Computed values

With DFT-r2SCAN, we obtain for monoclinic Ba3Ag2Ga4 [C2/m, #12] an ε_2^inter(3 eV) of 7.6 and an ε_2^inter(5 eV) of 5.3.

With DFT-r2SCAN, we obtain for monoclinic BaVO2(PO4) [P21/c, #14] an electron band mass of 13.00 m_e.

With DFT-r2SCAN, we obtain for HfGaAl [Imma] a mean Bader charge on hafnium atoms of 0.92 e, a mean Bader charge on gallium atoms of -1.37 e and a mean Bader charge on aluminum atoms of 0.45 e.

With r2SCAN+U+rVV10, we obtain for NaPbCu2Br6 [C2/c] a density of states at the Fermi energy including spin-orbit interaction of 0.24 per eV per atom.